DFT results

monoclinic In1 O7 Sc1 Si2 [C2], substitutional antimony impurity at the silicon site (Sb<sub>Si</sub>), 1 out of 6 | PBE (remark: doubtful: it includes the strain energy of another functional's geometry) | substitution energy E<sub>sub</sub>: 6.47 eV
rhombohedral Sb2 Te3 [R-3m], two-dimensional crystal, 2 layers thick | r2SCAN+rVV10 | valence band maximum below the vacuum level: 4.73 eV
hexagonal B1 Ni3 Si2 Ti3 [P-62m] | PBEsol | ρ<sub>calc</sub>: 5.956 g/cm^3 | mean distance to the closest neighbouring atom: 2.370 Å | unit-cell edge length a: 6.834 Å | lattice constant c: 2.665 Å | mean separation ⟨d⟩ between titanium and its 2 closest neighbors: 2.214 Å | mean separation ⟨d⟩ between nickel and its 2 closest neighbors: 2.495 Å
tetragonal As2 Cs1 Fe2 [I4/mmm] | PW91 | magnetization M: 0.35 μ_B/atom
La3SiI5 [P-1], (100) surface, 7.8 Å film | PBEsol | calculated band gap: 0.00 eV
trigonal As3 Ga1 In2 [P3m1] | LDA (remark: doubtful: it includes the strain energy of another functional's geometry) | formation energy: -0.21 eV atom⁻¹
(100) orthorhombic Se1 Te2 Zn3 surface [Imm2], thickness t = 6.3 Å | HSE06@PBE | valence band maximum below the vacuum level: 5.89 eV
hexagonal ReB2 [P63/mmc], Ga substituting for B, 1 in 16 | r2SCAN | density of states within about 0.4 eV of the Fermi energy: 0.205 states/eV per atom